DFT results

According to DFT (r2SCAN), a Zn atom (bonded to 4 O; 3.98 Å from the defect) at an O vacancy holding one H (charge +1; as H on metal; the missing O was bonded to 1 In, 1 Ga and 1 Zn; nearest metals Zn at 2.0 Å, Ga at 2.0 Å, In at 2.5 Å, Ga at 2.7 Å and Ga at 3.1 Å) in amorphous InGaZnO4 (remark: not checked against measurements; a learned potential made the glass; without the cell's charged background, about 0.2 eV higher per unit of positive charge; with the core hole its sign may differ) has a Zn 1s BE shift (initial state only) vs. mean Zn BE of the defect-free film of 0.03 eV and a defect-induced initial-state shift in the Zn 1s binding energy of the same atom of 0.03 eV. At the DFT (r2SCAN) level, a Zn atom (bonded to 4 O; 3.58 Å from the defect) at an O vacancy (charge +2; the missing O was bonded to 1 In and 2 Ga; nearest metals Ga at 2.3 Å, In at 2.5 Å, Ga at 2.6 Å, In at 3.1 Å and In at 3.6 Å) in In-Ga-Zn oxide (amorphous, 2:1:1 metal atomic ratio) (remark: not checked against measurements; a learned potential made the glass; without the cell's charged background, about 0.2 eV higher per unit of positive charge; with the core hole its sign may differ) shows a Zn 1s BE shift (initial state only) vs. mean Zn BE of the defect-free film of -0.13 eV and a defect-induced initial-state shift in the Zn 1s binding energy of the same atom of -0.08 eV. At the DFT (r2SCAN) level, a Zn atom (bonded to 4 O; 2.28 Å from the defect) at interstitial H (charge -1; as a hydroxyl; nearest metals Zn at 2.3 Å, Ga at 2.5 Å, Ga at 2.5 Å, Zn at 2.6 Å and Zn at 2.8 Å) in In-Ga-Zn oxide (amorphous, 2:1:2 metal atomic ratio) (remark: not checked against measurements; a learned potential made the glass; metals trap two of the electrons, and in HSE06 such forms are almost never as stable as charge +1; without the cell's charged background, about 0.2 eV higher per unit of positive charge; with the core hole its sign may differ) shows a Zn 1s BE shift (initial state only) vs. mean Zn BE of the defect-free film of -0.02 eV and a defect-induced initial-state shift in the Zn 1s binding energy of the same atom of -0.05 eV. At the DFT (r2SCAN) level, a Zn atom (neighbours O at 1.91, 1.94 and 1.97 Å; H at 1.67 Å; nearest metal Zn at 2.82 Å; 1.67 Å from the defect) at an O vacancy holding two H (charge +2; as one H on metal and a hydroxyl; the missing O was bonded to 1 In and 3 Zn; nearest metals Zn at 1.9 Å, Zn at 2.0 Å, Zn at 2.4 Å, In at 2.6 Å and Ga at 3.1 Å) in amorphous In-Ga-Zn oxide (In:Ga:Zn = 1:1:4) (remark: not checked against measurements; a learned potential made the glass; without the cell's charged background, about 0.2 eV higher per unit of positive charge; with the core hole its sign may differ) shows a Zn 1s BE shift (initial state only) vs. mean Zn BE of the defect-free film of 0.56 eV and a defect-induced initial-state shift in the Zn 1s binding energy of the same atom of 0.72 eV. According to DFT (r2SCAN), a Zn atom (bonded to 4 O and 1 H; to 5 O without the defect; 1.93 Å from the defect) at an O vacancy holding one H (charge +1; as H on metal; the missing O was bonded to 2 In and 1 Zn; nearest metals In at 1.9 Å, Zn at 2.3 Å, In at 2.6 Å, Ga at 2.9 Å and Ga at 3.3 Å) in In-Ga-Zn oxide (amorphous, 3:2:1 metal atomic ratio) (remark: not checked against measurements; a learned potential made the glass; includes a lasting rearrangement of the glass; without the cell's charged background, about 0.2 eV higher per unit of positive charge; with the core hole its sign may differ) has a Zn 1s BE shift (initial state only) vs. mean Zn BE of the defect-free film of 0.15 eV and a defect-induced initial-state shift in the Zn 1s binding energy of the same atom of 0.78 eV. At the DFT (r2SCAN) level, a Zn atom (bonded to 4 O; 3.78 Å from the defect) at an O vacancy holding two H (charge 0; as two H on metals; the missing O was bonded to 1 Ga and 3 Zn; nearest metals Ga at 1.9 Å, Zn at 2.0 Å, Zn at 2.0 Å, Zn at 2.3 Å and Ga at 3.4 Å) in In-Ga-Zn oxide (amorphous, 1:3:6 metal atomic ratio) (remark: not checked against measurements; a learned potential made the glass; with the core hole its sign may differ) shows a Zn 1s BE shift (initial state only) vs. mean Zn BE of the defect-free film of -0.32 eV and a defect-induced initial-state shift in the Zn 1s binding energy of the same atom of -0.07 eV. At the DFT (r2SCAN) level, a Zn atom (neighbours O at 1.87, 1.89 and 1.90 Å; nearest metal Zn at 2.70 Å; 2.41 Å from the defect) at an O vacancy (charge +2; the missing O was bonded to 1 In, 1 Ga and 2 Zn; nearest metals Zn at 2.4 Å, In at 2.4 Å, Zn at 2.6 Å, Ga at 2.8 Å and Ga at 3.6 Å) in In-Ga-Zn oxide (amorphous, 1:1:2 metal atomic ratio) (remark: not checked against measurements; a learned potential made the glass; includes a lasting rearrangement of the glass; without the cell's charged background, about 0.2 eV higher per unit of positive charge; with the core hole its sign may differ) shows a Zn 1s BE shift (initial state only) vs. mean Zn BE of the defect-free film of 1.16 eV and a defect-induced initial-state shift in the Zn 1s binding energy of the same atom of 1.20 eV. At the DFT (r2SCAN) level, a Zn atom (bonded to 5 O; 3.02 Å from the defect) at interstitial H (charge -1; as H on metal; nearest metals In at 1.8 Å, Zn at 1.8 Å, In at 2.8 Å, Zn at 2.8 Å and Zn at 3.0 Å) in In-Ga-Zn oxide (amorphous, 3:1:2 metal atomic ratio) (remark: not checked against measurements; a learned potential made the glass; usually not the lowest form at this charge; includes a lasting rearrangement of the glass; without the cell's charged background, about 0.2 eV higher per unit of positive charge; with the core hole its sign may differ) shows a Zn 1s BE shift (initial state only) vs. mean Zn BE of the defect-free film of -0.04 eV and a defect-induced initial-state shift in the Zn 1s binding energy of the same atom of -0.12 eV. According to DFT (r2SCAN), a Zn atom (neighbours O at 1.91, 1.94 and 2.05 Å; nearest metal Zn at 2.74 Å; 3.91 Å from the defect) at interstitial H (charge +1; as a hydroxyl; nearest metals Zn at 2.3 Å, Zn at 2.4 Å, Zn at 2.5 Å, Zn at 2.6 Å and Zn at 2.7 Å) in amorphous In-Zn-O with In:Zn = 1:3 (remark: not checked against measurements; a learned potential made the glass; without the cell's charged background, about 0.2 eV higher per unit of positive charge; with the core hole its sign may differ) has a Zn 1s BE shift (initial state only) vs. mean Zn BE of the defect-free film of 1.04 eV and a defect-induced initial-state shift in the Zn 1s binding energy of the same atom of 0.45 eV. At the DFT (r2SCAN) level, a Zn atom (bonded to 4 O; 3.83 Å from the defect) at an O vacancy holding one H (charge -1; as H on metal; the missing O was bonded to 3 Ga; nearest metals In at 1.6 Å, Zn at 1.7 Å, In at 2.6 Å, Ga at 2.7 Å and Zn at 3.9 Å) in amorphous In-Ga-Zn oxide (In:Ga:Zn = 1:2:1) (remark: not checked against measurements; a learned potential made the glass; metals trap two of the electrons, and in HSE06 such forms are almost never as stable as charge +1; without the cell's charged background, about 0.2 eV higher per unit of positive charge; with the core hole its sign may differ) shows a Zn 1s BE shift (initial state only) vs. mean Zn BE of the defect-free film of 0.44 eV and a defect-induced initial-state shift in the Zn 1s binding energy of the same atom of 0.28 eV. At the DFT (r2SCAN) level, a Zn atom (bonded to 4 O; 3.90 Å from the defect) at an O vacancy (charge +2; the missing O was bonded to 3 In; nearest metals In at 1.9 Å, In at 2.1 Å, In at 2.6 Å, Zn at 2.9 Å and Zn at 3.3 Å) in amorphous In-Zn-O with In:Zn = 1:1 (remark: not checked against measurements; a learned potential made the glass; without the cell's charged background, about 0.2 eV higher per unit of positive charge; with the core hole its sign may differ) shows a Zn 1s BE shift (initial state only) vs. mean Zn BE of the defect-free film of 0.13 eV and a defect-induced initial-state shift in the Zn 1s binding energy of the same atom of 0.20 eV. At the DFT (r2SCAN) level, a Zn atom (bonded to 4 O; 3.87 Å from the defect) at an O vacancy (charge 0; the missing O was bonded to 3 In and 1 Zn; nearest metals In at 1.5 Å, Zn at 1.8 Å, In at 2.3 Å, In at 2.9 Å and Zn at 3.3 Å) in In-Ga-Zn oxide (amorphous, 5:1:6 metal atomic ratio) (remark: not checked against measurements; a learned potential made the glass; with the core hole its sign may differ) shows a Zn 1s BE shift (initial state only) vs. mean Zn BE of the defect-free film of 0.11 eV and a defect-induced initial-state shift in the Zn 1s binding energy of the same atom of 0.07 eV. According to DFT (r2SCAN), a Zn atom (bonded to 3 O; to 4 O without the defect; 1.92 Å from the defect) at an O vacancy (charge 0; the missing O was bonded to 4 Zn; nearest metals Zn at 1.6 Å, Zn at 1.7 Å, Zn at 1.7 Å, Zn at 1.9 Å and Zn at 3.7 Å) in amorphous Ga-Zn-O with Ga:Zn = 1:5 (remark: not checked against measurements; a learned potential made the glass; with the core hole its sign may differ) has a Zn 1s BE shift (initial state only) vs. mean Zn BE of the defect-free film of 0.99 eV and a defect-induced initial-state shift in the Zn 1s binding energy of the same atom of 0.88 eV. At the DFT (r2SCAN) level, a Zn atom (bonded to 4 O; to 5 O without the defect; 2.40 Å from the defect) at an O vacancy (charge 0; the missing O was bonded to 3 In and 1 Zn; nearest metals In at 1.7 Å, In at 2.1 Å, Zn at 2.4 Å, In at 2.7 Å and Zn at 3.1 Å) in amorphous In-Ga-Zn oxide (In:Ga:Zn = 4:2:3) (remark: not checked against measurements; a learned potential made the glass; it may ionize in a larger cell; with the core hole its sign may differ) shows a Zn 1s BE shift (initial state only) vs. mean Zn BE of the defect-free film of 0.44 eV and a defect-induced initial-state shift in the Zn 1s binding energy of the same atom of 0.55 eV.